Simulation summary

[ωB97M-V//ωB97X-D3(BJ)] gas-phase ion-pair production with cation rearrangement (e⁻ + SbH2(NiPr2) → SbH2⁻ + NiPr2⁺ + e⁻) (remark: not checked against measurements): thermodynamic threshold energy at 0 K = 5.23 eV
[HSE06-D3(BJ)//r2SCAN+rVV10] a-Si2N2O slab carrying 1.7 NH2, 3.4 OH and 3.4 NH per nm² of surface, etch step (*NH)(*O)Si(OH)2 + H2O(g) → (*NH)Si(OH)3 + *OH (H2O breaking the Si-O back bond, with a neighbouring group of the surface as the proton's relay; once the site has reacted with 1 H2O), at the Si atom initially coordinated to three O at 1.62, 1.63 and 1.66 Å and one N at 1.71 Å, breaking the 1.66 Å bond, 1.18 nm² supercell (remark: one patch of a glass that a learned potential made; one site of one small amorphous model; the surface is metastable, as it has a lower form): calculated electronic gap of the starting thin slab model, counting surface states = 5.05 eV, position of the slab's highest filled level prior to reaction, with the vacuum level set to zero = -5.99 eV, lowest unoccupied level of the slab relative to the vacuum level before reaction = -0.93 eV
[PBE0-D3(BJ)//ωB97X-D3(BJ)] EI channel yielding a rearranged dimethylacetamidinate ion Me-amd⁺ and neutral Mn(OH) from gas-phase Mn(OH)(Me-amd), with 2 electrons outgoing, Me-amd: N,N'-dimethylacetamidinato (remark: not checked against measurements): thermodynamic threshold energy at 0 K = 11.90 eV
[PW6B95-D3(BJ)//ωB97X-D3(BJ)] gas-phase reaction between Ir(hfac)(CO)2 and AlCl3 that forms IrCl(CO)2 and Al(hfac)Cl2, hfac: hexafluoroacetylacetonate (remark: not checked against measurements): TS enthalpy at 298 K relative to separated reactants (singlet pathway, step 2 of 2) = -74.0 kJ/mol